Computed values

When C1 Ga1 Ti1 V1 in P-3m1 is calculated with r2SCAN meta-GGA, the ΔHf is -0.71 eV/atom. We ran r2SCAN meta-GGA on Cu3 P1 Se4 in Pmn21 and found that its magnetic moment is 0.00 μB/atom. We ran r2SCAN+rVV10 on Te3 Zn1 Zr1 in Pc and found that its magnetic moment is 0.00 μB/atom. When Ga3 Ge2 Mg4 Mn3 in P-6m2 is calculated with r2SCAN meta-GGA, the maximum local magnetic moment is 3.57 μB, the μ_0M_s is 0.00 T, the magnitude of the spin polarization at the Fermi level is 0.00 % and the energy gain of the FM state over the most stable alternative spin configuration is -108.8 meV per magnetic atom. When Ti2Fe2RhSn in P-3m1 is calculated with r2SCAN meta-GGA, the volumetric mass density is 8.28 g/cc, the E_hull (compound itself excluded from the hull) is 102 meV/atom, the cohesion energy is 4.93 eV/atom and the Fermi-level density of states is 0.34 per eV per atom. We ran r2SCAN+rVV10 on Ge1 Sb1 Se4 in C2/m and found that its volumetric mass density is 4.50 g/cc, its E_hull (compound itself excluded from the hull) is 134 meV/atom and its cohesion energy is 3.08 eV/atom. When YSeF in R-3m is calculated with r2SCAN+rVV10, the ΔHf is -3.20 eV/atom. When O4 Ti1 V2 in P-3m1 is calculated with r2SCAN meta-GGA, the ΔHf is -2.66 eV/atom. We ran r2SCAN+U+rVV10 on Bi2 Ni1 O5 in Pna21 and found that its volumetric mass density is 9.25 g/cc and its E_hull (compound itself excluded from the hull) is 65 meV/atom. When WMoN4 in P1 is calculated with r2SCAN meta-GGA, the ΔHf is -0.36 eV/atom. When O7 Sb2 Sn1 in P21/c is calculated with r2SCAN+rVV10, the ΔHf is -1.58 eV/atom. When CaSc2O4 in Pmmn is calculated with r2SCAN meta-GGA, the rigidity modulus is 60 GPa and the Young's modulus of elasticity is 155 GPa. When Al2 Mn1 in P4/nmm is calculated with r2SCAN meta-GGA, the calculated bandgap energy is 0.00 eV. We ran r2SCAN meta-GGA on Ga2 O6 Ru1 in Pbcn and found that its atomic volume is 10.0 Å³ per atom. We ran r2SCAN+rVV10 on O6 Rh1 Sb1 Te1 in P1 and found that its atomic volume is 13.5 Å³ per atom. We ran r2SCAN meta-GGA on LaCo in I41/amd and found that its maximum local magnetic moment is 1.47 μB, its μ_0M_s is 0.00 T, its magnitude of the spin polarization at the Fermi level is 0.00 % and its energy gain of the FM state over the most stable alternative spin configuration is -24 meV per magnetic atom. When Fe1 O6 Si2 in C2/c (carriers: electrons) is calculated with HSE06 with spin-orbit coupling where it matters, over all directions (remark: without spin-orbit coupling), the me* is 29.63 mₑ. We ran the RPA on formation and cohesion (on r2SCAN's orbitals) on SrI2 in P-3m1 and found that its formation energy in the random phase approximation is -1.97 eV/atom and its E_coh (RPA) is 3.26 eV/atom. As measured, SrI2 (Pbca) has a cohesive energy of 225.5 kcal/mol. As measured, SrI2 (SrI2 type) has a formation enthalpy of -561 kJ/mol, or -1.94 eV/atom. When Fe1 H1 Rh2 in Immm is calculated with r2SCAN meta-GGA, the B0 is 199 GPa. When MnTaN in P4/nmm is calculated with r2SCAN meta-GGA, the rigidity modulus is 108 GPa and the Young's modulus of elasticity is 275 GPa. When C1 Ca1 O3 in Cmcm is calculated with r2SCAN meta-GGA, the volumetric mass density is 2.28 g/cc, the E_hull (compound itself excluded from the hull) is 104 meV/atom and the cohesion energy is 5.97 eV/atom. As measured, C1 Ca1 O3 (R-3c) has a cohesive energy of 2849.3 kJ/mol (298.15 K, enthalpy of atomisation at 298 K). As measured, C1 Ca1 O3 (calcite, R-3c) has a density of 2.72 g/cm³ (specific gravity). When Fe1 Li1 O6 Si2 in C2 is calculated with r2SCAN+U, the magnetic moment is 0.00 μB/atom. When Bi1 F1 Mg2 Se3 in P-6m2 is calculated with r2SCAN+rVV10, the magnetic moment is 0.00 μB/atom. When Mo1 O7 W1 Zr1 in C2/m is calculated with r2SCAN+rVV10, the volumetric mass density is 5.08 g/cc, the E_hull (compound itself excluded from the hull) is 287 meV/atom and the cohesion energy is 6.47 eV/atom.